Calculated properties

1. Co₂Pt, (110) film, about 7 Å thick ({100} on the underlying cubic axes), with Ni for the outermost Co: AM05 vacuum work function 4.8 eV